Simulation summary

With DFT (PBEsol), we obtain for a neutral Bi interstitial in pyrite-type PtBi2 (space group Pa-3) (24-atom cell) a maximum displacement of a host atom from its unrelaxed position of 1.862 angstrom.
When WSi2 (hexagonal, P6222) is measured, the band gap is 0.4 eV (film, resistivity vs temperature). With DFT (PBE), we obtain for the hexagonal tungsten silicide (0001) surface (8.9 Å slab) a calculated VBM–CBM gap of 0.00 eV.
With r2SCAN meta-GGA, we obtain for a neutral Ge vacancy in SnGe2Si3N8 (space group C2) (28-atom cell) a total spin moment per cell of 4 μB.
With DFT (PBEsol), we obtain for I_Cl (site 3 of 3) in Cs₅RbCl₆ (space group P3̄m1, #164) (substitution level 1/18) a substitution energy E_sub of 0.81 eV.